Computed values

compound & space group & functional & remark & formation enthalpy [eV per atom] \\
\hline
TaTiCN & P4/mmm & PBE & - & -1.06 \\
YSc$_{3}$InN$_{5}$ & Cm, No. 8 & LDA & doubtful: it includes the strain energy of another functional's geometry & -2.04 \\
MnNi2O4 & Fd-3m & PBEsol & not the ground state & -1.04 \\
K$_{2}$Fe$_{3}$ZrF$_{12}$ & R$\bar{3}$m, No. 166 & PBE+U & - & -3.11 \\